First-principles data

mBJ run on orthorhombic Ga₂Al₃P₃As₂ in Imm2, orthorhombic (remark: doubtful) finished: electron effective mass m* = 0.41 mₑ
HISS+SOC run on BaSr2Cd2O5 in C2/m finished: electron effective mass m* = 0.34 mₑ
HISS run on tetragonal Al₃BN₂P₂ in P-4m2, tetragonal finished: electron effective mass m* = 0.36 mₑ
r²SCAN run on tetragonal Cs₂Ag₂SeTe in P4mm, tetragonal finished: electron effective mass m* = 0.21 mₑ